Computed values

| crystal | space group | method | formation energy [eV per atom] |
|---|---|---|---|
| InGa₄P₃As₂ | Cm, monoclinic | GGA-PBEsol | -0.3 |